Computed values

According to r²SCAN with HSE06 band edges, the V_Zn defect in AlGaZn3Se6 (R3) has a PL FWHM (300 K, hole capture, initial charge -2) of 0.29 eV.